HSE predicts that $\mathrm{W_{Si}}$ in zinc-blende Ge$_{0.5}$Si$_{0.5}$ (ordered configuration, -1 charge state, spin moment 1 μ$_B$) (remark: from a small supercell, whose images affect the defect strongly) has a distance from W to Ge (the 4 nearest Ge) of 2.44 Å.